Simulation summary

r2SCAN+rVV10 predicts that indium(II) telluride-II has a one-dimensional r.m.s. amplitude of vibration of indium atoms at 298 K of 0.131 Å and a one-dimensional r.m.s. amplitude of vibration of tellurium atoms at 298 K of 0.121 Å.
DFT-r2SCAN gives MnP-type ruthenium monophosphide a one-dimensional r.m.s. amplitude of vibration of ruthenium atoms at 298 K of 0.077 Å and a one-dimensional r.m.s. amplitude of vibration of phosphorus atoms at 298 K of 0.067 Å.
r2SCAN+rVV10 gives K2NiAs2 (space group Cmcm) a one-dimensional r.m.s. amplitude of vibration of potassium atoms at 298 K of 0.153 Å, a one-dimensional r.m.s. amplitude of vibration of nickel atoms at 298 K of 0.128 Å and a one-dimensional r.m.s. amplitude of vibration of arsenic atoms at 298 K of 0.127 Å.
DFT-r2SCAN predicts that Ti2GeSi (space group P21/m) has a one-dimensional r.m.s. amplitude of vibration of titanium atoms at 298 K of 0.065 Å, a one-dimensional r.m.s. amplitude of vibration of germanium atoms at 298 K of 0.066 Å and a one-dimensional r.m.s. amplitude of vibration of silicon atoms at 298 K of 0.065 Å.
r2SCAN+U predicts that Mn2ZrSnO6 (space group R3) has a one-dimensional r.m.s. amplitude of vibration of manganese atoms at 298 K of 0.080 Å, a one-dimensional r.m.s. amplitude of vibration of zirconium atoms at 298 K of 0.060 Å, a one-dimensional r.m.s. amplitude of vibration of tin atoms at 298 K of 0.056 Å and a one-dimensional r.m.s. amplitude of vibration of oxygen atoms at 298 K of 0.079 Å.
r2SCAN+rVV10 gives ordered In0.125Ga0.875Sb (space group F-43m) a one-dimensional r.m.s. amplitude of vibration of indium atoms at 298 K of 0.116 Å, a one-dimensional r.m.s. amplitude of vibration of gallium atoms at 298 K of 0.110 Å and a one-dimensional r.m.s. amplitude of vibration of antimony atoms at 298 K of 0.102 Å.
DFT-r2SCAN gives HfCrSi (space group Pnma) a one-dimensional r.m.s. amplitude of vibration of hafnium atoms at 298 K of 0.060 Å, a one-dimensional r.m.s. amplitude of vibration of chromium atoms at 298 K of 0.071 Å and a one-dimensional r.m.s. amplitude of vibration of silicon atoms at 298 K of 0.068 Å.
r2SCAN+U gives β-BaV2(P2O7)2 a one-dimensional r.m.s. amplitude of vibration of barium atoms at 298 K of 0.114 Å, a one-dimensional r.m.s. amplitude of vibration of vanadium atoms at 298 K of 0.068 Å, a one-dimensional r.m.s. amplitude of vibration of phosphorus atoms at 298 K of 0.071 Å and a one-dimensional r.m.s. amplitude of vibration of oxygen atoms at 298 K of 0.094 Å.
DFT-r2SCAN gives stannite copper cadmium tin selenide a one-dimensional r.m.s. amplitude of vibration of copper atoms at 298 K of 0.143 Å, a one-dimensional r.m.s. amplitude of vibration of cadmium atoms at 298 K of 0.132 Å, a one-dimensional r.m.s. amplitude of vibration of tin atoms at 298 K of 0.103 Å and a one-dimensional r.m.s. amplitude of vibration of selenium atoms at 298 K of 0.110 Å.
DFT-r2SCAN predicts that Y2AgAuO4 (space group P-6m2) has a one-dimensional r.m.s. amplitude of vibration of silver atoms at 298 K of 0.139 Å, a one-dimensional r.m.s. amplitude of vibration of yttrium atoms at 298 K of 0.091 Å, a one-dimensional r.m.s. amplitude of vibration of gold atoms at 298 K of 0.104 Å and a one-dimensional r.m.s. amplitude of vibration of oxygen atoms at 298 K of 0.090 Å.
DFT-r2SCAN predicts that Lu3BiO3 (space group C2/m) has a one-dimensional r.m.s. amplitude of vibration of lutetium atoms at 298 K of 0.080 Å, a one-dimensional r.m.s. amplitude of vibration of bismuth atoms at 298 K of 0.084 Å and a one-dimensional r.m.s. amplitude of vibration of oxygen atoms at 298 K of 0.094 Å.
DFT-r2SCAN gives SmBi2O4I (space group P4/mmm) a one-dimensional r.m.s. amplitude of vibration of samarium atoms at 298 K of 0.078 Å, a one-dimensional r.m.s. amplitude of vibration of bismuth atoms at 298 K of 0.078 Å, a one-dimensional r.m.s. amplitude of vibration of oxygen atoms at 298 K of 0.086 Å and a one-dimensional r.m.s. amplitude of vibration of iodine atoms at 298 K of 0.118 Å.